DFT results

Q: What does DFT (r2SCAN) give for a 2D form of Al2SeS (at the lattice parameters of Ga2SeS)?
A: The EA is 3.8 eV.

Q: What does DFT (PBEsol) give for a sheet of W2MoS6 (+1.2% uniaxial strain along a shortest lattice vector)?
A: The EA is 4.1 eV.

Q: What does DFT (PBEsol) give for a 2D form of ZrSnS4 (both in-plane lattice constants changed by +0.5%)?
A: The EA is 6.3 eV.

Task: estimate the RPBE result for a 2D form of cadmium difluoride (uniaxially strained by +0.8% along a shortest lattice vector).
Answer: EA 4.6 eV